Simulation summary

wurtzite AlN (P63mc), Zr on Al's site next to a vacancy of N, charge +1, spin 1/2, about Cs symmetry, nucleus: Al with 3 N at 1.86 to 1.90 Å, 3.04 Å from the atom with the most spin, mean of 2 alike
functional: PBEsol on HSE06 geometries
²⁷Al CQ: 9.79 MHz
Voronoi atomic spin population ρ: 0.058 electrons

sapphire (Al2O3), complex formed by Hf replacing Al and the Al vacancy, charge +2, spin 2, about C1 symmetry, nucleus: Al with 6 O at 1.82 to 1.95 Å, 1.95 Å from the atom with the most spin, mean of 2 alike
functional: DD-PBE0 on HSE06 geometries
remark: the ground state is unsure
²⁷Al CQ: -3.16 MHz
Voronoi atomic spin population ρ: -0.010 electrons

MgO, complex formed by Al replacing Mg and H in an interstitial position, charge +1, spin 1/2, about Cs symmetry, nucleus: Al with 6 O at 1.89 to 1.99 Å, part of the defect, 3.5 Å from the atom with the most spin
functional: r2SCAN on HSE06 geometries
remark: this charge is never the stable one
²⁷Al CQ: -3.93 MHz
Voronoi atomic spin population ρ: 0.004 electrons

monoclinic HfO2 (P21/c), Al on Hf's site next to Nb on Hf's site, charge -1, spin 1/2, about C1 symmetry, nucleus: Al with 6 O at 1.85 to 2.11 Å, part of the defect, 3.77 Å from the atom with the most spin
functional: r2SCAN on HSE06 geometries
²⁷Al CQ: -2.94 MHz
Voronoi atomic spin population ρ: 0.001 electrons